{"compound": "spinel AgIn5S8", "system": "antisite In on the Ag sublattice (InAg)", "method": "HSE06", "remark": "further charges may be stable", "(2+/+) charge transition level above the VBM [eV]": 0.90, "(2+/+) charge transition level below the CBM [eV]": 0.05, "(+/0) charge transition level above the VBM [eV]": 0.94, "(+/0) charge transition level below the CBM [eV]": 0.01}
{"compound": "wurtzite cadmium(II) selenide", "space_group": "#186", "system": "interstitial H atom (H_i)", "method": "r2SCAN+rVV10 with HSE06 band edges", "remark": "further charges may be stable", "(+/-) charge transition level above the VBM [eV]": 1.53, "(+/-) charge transition level below the CBM [eV]": 0.05}